wurtzite AlN [P6$_3$mc], $\mathrm{O_{N}}$–$\mathrm{Zr_{Al}}$, charge +1, spin 1/2, about Cs symmetry, nucleus: N with 4 Al at 1.90 to 2.00 Å and 1 Zr at 2.69 Å, 2.69 Å from the atom with the most spin | HSE06 | ¹⁴N Fermi contact hyperfine constant 2.76 MHz | ¹⁴N anisotropic hyperfine constant b (A∥ = a + 2b) 0.89 MHz | ¹⁴N nuclear quadrupole coupling constant 0.77 MHz | asymmetry parameter η 0.03 | ∫(ρ↑ − ρ↓) dV over the atom's Voronoi cell 0.025 electrons | atomic s spin population ρ$_s$ (PAW sphere) 0.001 electrons